In2AlAsSb2 (Imm2, orthorhombic), external pressure of 3 GPa by r²SCAN => longest distance from Al to its first shell of neighbours 2.622 Å, change in volume -5.017 %
AlTaO4 (C2/c, monoclinic), biaxial ε∥ = +1.5%, (001) plane by PBEsol => longest distance from Al to its first shell of neighbours 1.825 Å, strain normal to the (001) plane -1.660 %
In5AlP6 (Cm), -1.5% uniaxial strain along [001] by r²SCAN => longest distance from Al to its first shell of neighbours 2.425 Å, mean transverse strain 0.530 %
MoAlB MAB phase, external pressure of 15 GPa by r²SCAN => longest distance from Al to its first shell of neighbours 2.263 Å, change in volume -5.718 %
In2GaAlSb4 (Fmm2, orthorhombic), biaxial ε∥ = +1.5%, (001) plane by PBE => longest distance from Al to its first shell of neighbours 2.736 Å, strain normal to the (001) plane -1.506 %
Pt3Ni3Al2 (Pmmm, orthorhombic), biaxial ε∥ = +1.6%, (001) plane by PBE => longest distance from Al to its first shell of neighbours 2.765 Å, strain normal to the (001) plane -1.885 %
CuCo2AlO4 (C2/m, monoclinic), biaxial ε∥ = +2%, (001) plane by PBE => longest distance from Al to its first shell of neighbours 1.900 Å, strain normal to the (001) plane -1.843 %
CoCu3Al8 (C2, monoclinic), biaxial ε∥ = +0.5%, (001) plane by PBEsol => longest distance from Al to its first shell of neighbours 3.180 Å, strain normal to the (001) plane -0.557 %
In2AlP2Sb (Imm2) by r²SCAN => longest distance from Al to its first shell of neighbours 2.634 Å
AlIn3Sb2Bi2 (Fmm2, orthorhombic), +1% [010] uniaxial strain by PBE => longest distance from Al to its first shell of neighbours 2.950 Å, mean transverse strain -0.442 %
Al6Sb5As (Pm), -3% uniaxial strain along [100] by PBEsol => longest distance from Al to its first shell of neighbours 2.677 Å, mean transverse strain 0.812 %
InGa4Al3N8 (Cm, monoclinic), +3% [001] uniaxial strain by PBE => longest distance from Al to its first shell of neighbours 1.954 Å, mean transverse strain -0.704 %
AlB3N4 (Imm2, orthorhombic) by PBE+D3(BJ) => longest distance from Al to its first shell of neighbours 1.696 Å
Ga2AlN3 (Cmc21, orthorhombic), biaxial ε∥ = -0.8%, (001) plane by PBEsol => longest distance from Al to its first shell of neighbours 1.895 Å, strain normal to the (001) plane 0.399 %
Ti2TaNbAl12 (Pmmm, orthorhombic) by r²SCAN => longest distance from Al to its first shell of neighbours 2.882 Å
TiTaNi2Al4 (Pmm2, orthorhombic) by PBEsol => longest distance from Al to its first shell of neighbours 3.161 Å